crystal & space group & case & theory & result \\
\hline
MgSc2CSb & P2/m & B substituting for C, 1 in 6 & r2SCAN & density of states N(E) averaged over approximately E_F ± 0.4 eV 0.377 states/eV per atom \\
TiMoSeTe3 & P3m1 & - & HSE06 & density of states N(E) averaged over approximately E_F ± 0.4 eV 0.130 states/eV per atom \\
FeNbF6 & Fm-3m & neutral Nb vacancy defect, 32-atom cell & PBEsol & density of states N(E) averaged over approximately E_F ± 0.4 eV 0.334 states/eV per atom; spin polarisation of the electronic states near the Fermi level -52.94 %; total spin magnetic moment of the cell 16.99 μ_B \\
Hf2Nb4CN5 & P3m1 & neutral N vacancy defect (site 4 of 5), 48-atom cell & r²SCAN+SOC & density of states N(E) averaged over approximately E_F ± 0.4 eV 0.359 states/eV per atom \\
PbSiGe16C2 & Pm & - & r2SCAN & density of states N(E) averaged over approximately E_F ± 0.4 eV 0.137 states/eV per atom \\
RhCu2Al4 & Cmmm & Fe substituting for Cu, 1 in 8 & PBEsol & density of states N(E) averaged over approximately E_F ± 0.4 eV 0.303 states/eV per atom; spin polarisation of the electronic states near the Fermi level -0.66 % \\
Y2AgGe2 & P4/mbm & Si substituting for Ge, 1 in 12 & PBEsol & density of states N(E) averaged over approximately E_F ± 0.4 eV 0.456 states/eV per atom \\
HfZrCN & P3m1 & neutral C vacancy defect (site 2 of 3), 36-atom cell & HSE06 & density of states N(E) averaged over approximately E_F ± 0.4 eV 0.210 states/eV per atom \\